* NbC (niobium carbide) [No. 225], one O atom captured by the Nb monovacancy, 5-fold Nb-coordinated O, matrix C moved away from the lattice positions: r2SCAN ħω_min of the three O normal modes (frozen host) 38 meV, second-lowest of the three local vibrational mode energies of O (host atoms fixed) 38 meV, highest vibrational mode energy ħω of O (host atoms fixed) 49 meV